First-principles data

formula & space group & method & configurational energy (I4/mmm ordering taken as zero) [meV per atom] \\
\hline
YSc₂InN₄ & No. 119 & DFT-PBEsol & -22.06 \\